Calculated properties

| formula | case | method | remark | energy with respect to the mean of the two adjacent charge states (positive means this state is never stable) [eV] |
|---|---|---|---|---|
| amorphous oxide of Ga and Zn in the atomic ratio 5:1 | O vacancy holding one H (charge 0; as H on metal; the missing O was bonded to 3 Ga; nearest metals Ga at 1.8 Å, Ga at 2.0 Å, Ga at 2.1 Å, Ga at 3.2 Å and Ga at 3.4 Å) | hybrid DFT (HSE06) | not checked against measurements; a learned potential made the glass; it may ionize in a larger cell | 0.61 |
| amorphous InGaZnO4 with a low mass density of 5.24 g cm⁻³ | O vacancy (charge +1; the missing O was bonded to 1 In, 1 Ga and 1 Zn; nearest metals In at 2.3 Å, Zn at 2.6 Å, Zn at 2.8 Å, Ga at 2.9 Å and In at 3.1 Å) | hybrid DFT (HSE06) | not checked against measurements; a learned potential made the glass; it may ionize in a larger cell | 0.26 |
| amorphous oxide of Ga and Zn in the atomic ratio 1:1 | O vacancy holding one H (charge 0; as H on metal; the missing O was bonded to 1 Ga and 3 Zn; nearest metals Zn at 2.0 Å, Zn at 2.0 Å, Ga at 2.0 Å, Zn at 2.1 Å and Zn at 3.6 Å) | hybrid DFT (HSE06) | not checked against measurements; a learned potential made the glass | 1.22 |